Computed values

Crystal & Space group & Case & Functional & Minimum optical phonon frequency ω$_{min}$ at the Γ point (imaginary modes negative) [1/cm] \\
\hline
stannite Ag$_2$CdSnSe$_4$ & - & +1.5% biaxial strain in the (110) plane & DFT-PBEsol & 29.42 \\
CGe$_3$Si$_8$ & P3m1, trigonal & - & PET-OMAD-S (machine-learned potential) & 51.96 \\